Formula  Space group  Case  Method  Mean distance to the nearest neighbour [Å]  Shortest distance from O to its first shell of neighbours [Å]  Longest distance from O to its first shell of neighbours [Å]
Cu$_{2}$GaInO$_{4}$  P$\bar{6}$m2  under uniaxial strain of +1.5% in the [0001] direction, other dimensions fixed  DFT-PBE  1.942  1.877  2.085